DFT results

| Compound | Space group | System | Method | Remark | ΔE_sub [eV] |
|---|---|---|---|---|---|
| InB3P2Sb2 | R3m | Sn substituting for In, 1 in 4 | r2SCAN | - | 1.00 |
| Sb2Te3 | R-3m | Pb substituting for Sb, under -1% of biaxial strain in the (0001) plane, 1 in 14 | PBE+D3(BJ) | doubtful | -0.31 |
| Ti2AuCuSi4 | P-4m2 | Ta substituting for Ti, 1 in 8 | PBEsol | - | 0.33 |
| ZnGaPS | R3m | N substituting for S, 1 in 7 | r2SCAN | - | 2.73 |
| titanium niobium carbide TiNbC2 | R-3m, No. 166 | P_C center, 1 in 14 | PBEsol | - | 1.13 |
| AlCu intermetallic | R-3m, No. 166 | Pt_Cu center, 1 in 16 | PBEsol | - | -1.56 |
| sodium zinc oxide Na2Zn2O3 | P43212, No. 96 | Cl_O center (4-fold site), 1 in 12 | r2SCAN | - | 2.30 |
| Al3AsGa2P4 | Cm, No. 8 | Pb_Al center (site 2 of 3), 1 in 9 | LDA | doubtful: it includes the strain energy of another functional's geometry | 2.44 |
| SrAl4 intermetallic | I4/mmm, No. 139 | Cs_Sr center, 1 in 5 | PET-OMat-S (machine-learned potential) | - | 2.11 |
| ZrTi4N5 | C2/m | Mo substituting for Ti (site 2 of 2), 1 in 12 | PET-OMat-S (machine-learned potential) | - | 2.80 |
| YScPt2Bi2 intermetallic | P-4m2, No. 115 | Se_Bi center (site 2 of 2), 1 in 8 | PET-MAD-S 1.6+D3(BJ) (machine-learned potential) | - | -0.02 |
| ZrNbCN | P4/mmm | P substituting for C, under +3.6% of biaxial strain in the (001) plane (on the ordered crystal's own axes), 1 in 8 | SevenNet-0 (machine-learned potential) | - | -0.02 |
| Pt2AgZn | P4/mmm | Au substituting for Ag, 1 in 8 | r2SCAN+SOC | doubtful: it includes the strain energy of another functional's geometry | 0.03 |
| GeNbSb | P4/nmm, No. 129 | As_Sb center, 1 in 8 | PBEsol | - | -0.14 |
| zinc indium selenide ZnIn2Se4 | I-4, No. 82 | Cd_In center (site 1 of 2), 1 in 10 | LDA | - | 1.04 |
| Zr2IrAuSn2 | R3m | Ru substituting for Ir, 1 in 4 | optB88-vdW | doubtful: it includes the strain energy of another functional's geometry | 1.34 |
| Mo2SSeTe2 | P3m1, No. 156 | P_Te center (site 1 of 2), 1 in 8 | PBE+D3(BJ) | - | 0.25 |
| Hf3ZrS7Se | P1 | Nb substituting for Hf (site 2 of 3), 1 in 6 | PBEsol | doubtful: it includes the strain energy of another functional's geometry | 1.99 |
| cobalt nickel silicide CoNi2Si6 | P-3m1, No. 164 | Zn_Ni center, 1 in 8 | PBEsol | - | 3.18 |
| Al4AsP3 | R3m, No. 160 | Sb_As center, 1 in 4 | PBEsol | - | 1.08 |
| GePd4Si3 | R3, No. 146 | Sn_Ge center, 1 in 4 | r2SCAN | doubtful: it includes the strain energy of another functional's geometry | 0.15 |
| zinc cadmium oxide ZnCdO2 | P-4m2, No. 115 | Al_Cd center, 1 in 8 | PET-OMat-S (machine-learned potential) | - | -4.24 |
| Ge3N8Si3 | Imm2, No. 44 | Al_Ge center (4-fold site), 1 in 6 | PBE+D3(BJ) | doubtful: it includes the strain energy of another functional's geometry | -0.97 |
| defect chalcopyrite Ga2Te4Zn | - | Si_Ga center (site 1 of 2), 1 in 10 | PBE | doubtful | 1.55 |
| indium gallium aluminum antimonide In2GaAlSb4 | R3m, No. 160 | Si_Ga center, 1 in 4 | PBEsol | - | 1.12 |
| A15 GaMo3 | - | Zn_Ga center, 1 in 8 | PET-MAD-S 1.6 (machine-learned potential) | - | 0.62 |
| Ga4In2P3Sb3 | Pmm2, No. 25 | Cd_In center, 1 in 4 | PBEsol | - | 0.15 |
| WMoO6 | P4cc | V substituting for W, 1 in 4 | LAK | doubtful: it includes the strain energy of another functional's geometry | 2.09 |
| NbSSe3W | P3m1, No. 156 | As_Se center (site 1 of 3), 1 in 12 | PET-OMAD-S (machine-learned potential) | doubtful: it includes the strain energy of another functional's geometry | 1.54 |
| ZrTa4C5 | R-3m | Hf substituting for Zr, 1 in 4 | PBEsol | doubtful: two programs disagree under PBEsol | -0.20 |
| GeSi | R-3m, No. 166 | As_Ge center (next to 4 Ge), 1 in 16 | PBE | - | 0.44 |
| PtS2Se2Zr | P3m1, No. 156 | Y_Zr center, 1 in 4 | rev-vdW-DF2 | - | -0.14 |